{"formula": "amorphous ternary oxide containing indium and zinc in a mole ratio of 1 to 2", "case": "O atom (bonded to 3 In and 1 Zn; to 3 In and 2 Zn without the defect; 3.27 Å from the defect) at interstitial H (charge -1; as H on metal; nearest metals Zn at 1.7 Å, In at 2.0 Å, Zn at 2.7 Å, In at 2.8 Å and Zn at 2.9 Å)", "xc": "r²SCAN", "remark": "not checked against measurements; a learned potential made the glass; usually not the lowest form at this charge; includes a lasting rearrangement of the glass; without the cell's charged background, about 0.2 eV higher per unit of positive charge; with the core hole its sign may differ", "ΔEB(O 1s, initial state) with respect to the pristine-film O average [eV]": 0.42, "initial-state oxygen 1s core-electron binding energy minus that of the same atom without the defect [eV]": 0.47}
{"formula": "diamond cubic Si", "sg": "Fd-3m", "case": "B on Si's site next to Ga on Si's site, net spin 1 μB at charge -1 and 0 μB at charge -2", "xc": "HSE", "remark": "the pair isn't bound at some charges; such energies were too low in their lab check", "vertical emission energy for radiative capture of an electron by the defect in charge state -1 [eV]": 0.52, "vertical absorption energy for exciting a valence band electron to the defect at charge -1 [eV]": 0.62}
{"formula": "amorphous In-Ga-Zn oxide (In:Ga:Zn = 1:3:6)", "case": "Zn atom (bonded to 5 O at 2.01 to 2.36 Å), defect-free, quenched sample 5", "xc": "LAK on r²SCAN geometries", "remark": "such values missed their lab check; a learned potential made the glass", "QCC C_Q for Zn-67 [MHz]": 16.9}
{"formula": "clean MgO(100) surface", "case": "one impact of a neutral 15 eV Ar atom, incident along the normal, aimed at a point 0.1 Å from the middle of the widest gap between the top atoms, on a line that passes 1.40 Å from O at the top and 1.45 Å from Mg at the top, slab at 0 K, depths below the host's highest atom, negative above it", "xc": "r²SCAN molecular dynamics", "remark": "the total energy wasn't well conserved; one trajectory, not a mean", "E_kin,slab(t = 206.1 fs) [eV]": 3.92}
{"formula": "unsupported 6-cation-layer Hf0.5Zr0.5O2 (010) slab cleaved from the centrosymmetric orthorhombic Pbcn phase", "case": "indexed with a = 4.9 Å, b = 5.7 Å, c = 5.2 Å, alternating Hf/Zr layers, coverage of 1 H2O per 26 Å² surface cell on each side", "xc": "r²SCAN+rVV10", "remark": "not checked against measurements; it may have no barrier to the lower form; only metastable", "surface stress along the 4.95 Å cell edge (tensile positive) [N/m]": 1.37, "tension-positive surface stress at right angles to the cell's 4.95 Å side [N/m]": 2.49, "shear surface stress along the 4.95 Å cell edge (absolute value) [N/m]": 3.00}
{"formula": "amorphous Al2O3 on amorphous In3GaZn2O8", "case": "Al atom (bonded to 1 F at 1.73 Å and 3 O at 1.77 to 1.80 Å; bonded to the added F; 1.3 Å into the amorphous Al2O3 from the interface) at an O vacancy with added H and F (charge +2; 1.5 Å into the amorphous Al2O3 from the interface) in a stack", "xc": "HSE", "remark": "one small model of the interface; includes a wider rearrangement of the stack", "ground-state IAO charge of Al [e]": 1.39}
{"formula": "amorphous ternary oxide containing indium and gallium in a mole ratio of 1 to 2", "case": "Ga atom (bonded to 4 O; 2.89 Å from the defect) at an O vacancy holding one H (charge -1; as H on metal; the missing O was bonded to 2 In and 1 Ga; nearest metals In at 1.6 Å, Ga at 1.8 Å, In at 2.5 Å, Ga at 3.1 Å and Ga at 3.3 Å)", "xc": "r²SCAN", "remark": "such values missed their lab check; a learned potential made the glass; metals trap two of the electrons, and in HSE06 such forms are almost never as stable as charge +1", "⁷¹Ga quadrupolar coupling constant C_Q [MHz]": -15.2, "quadrupolar asymmetry": 0.26}
{"formula": "β-Si3N4 (0001) with surface densities of 6.0 nm⁻² for OH and 6.0 nm⁻² for NH", "case": "F atom (bonded to B) of intact adsorbed BF3, adsorbed at an areal density of 0.67/nm²", "xc": "HSE06 ΔSCF on r²SCAN+rVV10 geometries", "remark": "its lab check passed, but had no case like this; the surface is metastable, as it has a lower form; a bond of the surface opens", "F 1s BE (vs. E_vac of the adsorbate-free surface, one-point calibration to experiment) [eV]": 690.72}
{"formula": "bare tetragonal SrTiO3(001), SrO-ended", "case": "ordered monolayer of the thiol C10H5F17S (R-SH → RS* + H*, R = 1H,1H,2H,2H-perfluorodecyl, H* on a surface anion)", "xc": "r²SCAN+rVV10 on rev-vdW-DF2 geometries", "remark": "not checked against measurements; a small difference, which magnifies errors", "reaction energy per additional molecule as coverage goes from 1.65 to 2.20 nm⁻² (negative if favourable) [eV]": -2.0, "reaction energy per additional molecule as coverage goes from 2.20 to 3.30 nm⁻² (negative if favourable) [eV]": -1.5}
{"formula": "amorphous ternary oxide containing indium and gallium in a mole ratio of 1 to 5", "case": "O atom (bonded to 1 In and 2 Ga; 2.97 Å from the defect) at an O vacancy (charge 0; the missing O was bonded to 1 In and 2 Ga; nearest metals Ga at 1.4 Å, In at 2.0 Å, Ga at 2.7 Å, Ga at 2.9 Å and Ga at 3.3 Å)", "xc": "r²SCAN", "remark": "such values missed their lab check; a learned potential made the glass; the sign means little, as η is near 1", "C_Q(¹⁷O) [MHz]": -4.07, "quadrupolar asymmetry": 0.92}
{"formula": "gas-phase dissociative electron attachment e⁻ + V(NtBu)F3 → VF3 + NtBu⁻", "xc": "B2GP-PLYP-D3(BJ)//ωB97X-D3(BJ)", "remark": "not checked against measurements", "thermochemical threshold at 0 K [eV]": 4.50}
{"formula": "rutile TiO2 with 2 In for Ti and 1 W for Ti in 16 formula units", "case": "lowest arrangement found, stress-free, space group P1, the ideal rutile cell's axes a ≤ b", "xc": "PBEsol on r²SCAN+rVV10 geometries", "remark": "not checked against measurements; the rutile cell can't hold a distortion that may lower it", "mean Born dynamical charge of titanium in the a direction [e]": 5.91, "mean Born effective charge Z*bb of Ti [e]": 5.94, "⟨Z*cc⟩ of Ti [e]": 7.18, "mean Born dynamical charge of indium in the a direction [e]": 3.89, "mean Born effective charge Z*bb of In [e]": 3.86, "⟨Z*cc⟩ of In [e]": 3.98}
{"formula": "a-SiO2 (1 OH per 6 Si, Si36O75H6 supercell)", "case": "reaction Si-O + H2S → Si-SH + H-O of one molecule with one Si-O bond, at a typical Si–O–Si linkage of 172°, breaking bond 1.59 Å, target Si bonded to 4 O, leaving O to 2 Si", "xc": "transition-state theory on r²SCAN+rVV10", "remark": "not checked against measurements; the glass is a bond-switching model; the attacked bond doesn't fully break; no tunnelling or back reaction", "log10 of the pre-exponential factor in s⁻¹ at 900 °C, including the zero-point contribution": 12.0}
{"formula": "elementary step *SiI2N(C(CH3)(NCH(CH3)2))(CH(CH3)2) → *SiIN(C(CH3)(NCH(CH3)2))(CH(CH3)2) + *I on the Co/Si termination of CoSi(100)", "xc": "rev-vdW-DF2", "remark": "this method missed its lab check; close to its periodic image, so may depend on the cell's size", "intrinsic activation energy of the surface step, from the adsorbed reactant [eV]": 0.16}
{"formula": "amorphous In-Ga-Zn-O (In:Ga:Zn = 3:2:1)", "case": "Ga atom (bonded to 5 O; 3.54 Å from the defect) at an O vacancy (charge 0; the missing O was bonded to 1 In and 2 Ga; nearest metals Ga at 1.5 Å, In at 1.9 Å, Ga at 2.2 Å, Ga at 3.4 Å and Ga at 3.5 Å)", "xc": "r²SCAN", "remark": "not checked against measurements; a learned potential made the glass; with the core hole its sign may differ", "ΔEB(Ga 1s, initial state) with respect to the pristine-film Ga average [eV]": -0.20, "initial-state gallium 1s core-electron binding energy minus that of the same atom without the defect [eV]": -0.09}
{"formula": "diamond (carbon)", "case": "substitutional Cr (CrC), charge -1, spin 1/2, about D2d symmetry, nucleus: C with 4 C at 1.52 to 1.54 Å, 5.05 Å from the atom with the most spin, mean of 4 alike", "xc": "HSE", "A_iso(¹³C) [MHz]": 1.21, "axial component b of the carbon-13 hyperfine tensor (A∥ = a + 2b) [MHz]": 0.14, "atomic spin population (Voronoi partitioning) [electrons]": 0.001}
{"formula": "substitutional defect Si_Se in an unsupported 1T-HfSe2 sheet one monolayer thick", "xc": "rev-vdW-DF2", "remark": "not checked against measurements", "formation energy when neutral (from diamond-structure Si and solid Se) [eV]": 4.10}
{"formula": "gaseous RhMeCl2", "case": "name: dichloro(methyl)rhodium", "xc": "binary-encounter-Bethe (BEB) theory on G0W0 levels//ωB97X-D3(BJ)", "remark": "not checked against measurements; a ground state's spin is unsure", "total electron ionization cross section at 70 eV [Å²]": 15.8, "total electron ionization cross section at 100 eV [Å²]": 15.3, "total electron ionization cross section at 200 eV [Å²]": 12.2, "total electron ionization cross section at 500 eV [Å²]": 7.17, "total electron ionization cross section at 1000 eV [Å²]": 4.35}
{"formula": "an In dangling bond (backed by two P and one O) near the interface of Al2O3 on In-terminated InP(001)", "case": "0.5 Å into the InP from interface 1, the upper cation-terminated (001) face of InP against Al2O3, total charge +1, reaction: In-H → bare In + H in a nearby bond", "xc": "HSE", "remark": "one path at one site in one model; the bonds that change differ from those named; not checked against measurements", "reverse barrier [eV]": 0.74}
{"formula": "α-cristobalite SiO2(101) with 4.9 single silanols per nm²", "case": "band of the antisymmetric Ge-O stretch of OH bonded to Ge (mixed with the Ge-O stretch of O bonded to Ge and Hf; torsion of OH bonded to Ge; one mode per cell) at the reacting site after the step Ge-O-H* + Hf(NMe2)4 → Ge-O-Hf(NMe2)3* + HNMe2 (earlier: GeCl4 binds at O-H and loses Cl as HCl, then H2O replaces the grafted group's Cl with OH, releasing HCl (three times)), 1.6 nm² cell", "xc": "r²SCAN+rVV10", "remark": "the product may have lower forms", "bond length averaged over the stretching bonds [angstrom]": 1.749, "Cartesian IFC between the bonded atoms in the bond direction [eV/Å²]": 23.8, "contribution of the assigned motion to the band [%]": 30}
{"formula": "2H-aluminum nitride", "case": "C–Ti complex (CN–TiAl), charge -1, spin 1/2, about Cs symmetry, nucleus: Ti with 1 C at 1.93 Å and 3 N at 2.02 to 2.10 Å, part of the defect and with the most spin", "xc": "HSE", "remark": "transition-metal guests' couplings missed their lab check; much of the isotropic part may be the PAW potential's error; the orbital term is left out, and may be large", "principal titanium-47 hyperfine parameter closest to zero [MHz]": 22.9, "intermediate-magnitude principal value of the ⁴⁷Ti hyperfine tensor [MHz]": 25.6, "principal titanium-47 hyperfine parameter of greatest magnitude [MHz]": 70.3, "core-polarization contribution to the ⁴⁷Ti isotropic hyperfine coupling [MHz]": 52.7}
{"formula": "zinc-blende gallium(III) arsenide", "sg": "F-43m, #216", "case": "interstitial C (C_i), total magnetization (μB): 1 for q = +1, 2 for q = 0, metastable minimum for q = +1", "xc": "r²SCAN", "remark": "the spin is unsure; this method missed its lab check", "trap level Et − Ev (+/0) [eV]": 0.06, "trap depth Ec − Et (+/0) [eV]": 0.90}
{"formula": "V2AlC (vanadium aluminum carbide)", "sg": "P6_3/mmc, #194", "case": "Cl bound to the V vacancy", "xc": "PBEsol on rescaled r²SCAN geometries", "remark": "not checked against measurements", "log₁₀ cv for 50% Cl trapping at 100 °C (cv in vacancies per host atom)": -54.2, "log₁₀ cv for 50% Cl trapping at 400 °C (cv in vacancies per host atom)": -30.6, "log₁₀ cv for 50% Cl trapping at 800 °C (cv in vacancies per host atom)": -19.7}
{"formula": "cleavage of the Si-C bond in Si(OH)3-CF3 by aqueous HF2⁻, a cluster model for as-deposited and plasma-treated low-k dielectrics", "case": "plus 3 explicit H2O, etchant conc. 1 M, proceeding associatively", "xc": "LC-ωPBE-D3(BJ)/SMD//B3LYP-D4", "remark": "this method missed its lab check", "free energy of activation ΔG_act (25 °C, max. rise from reactants or any prior minimum) [kJ/mol]": 75.5, "lg(k/s⁻¹) per bond from Eyring theory at 25 °C and c(etchant) = 1 mol/L": -0.4}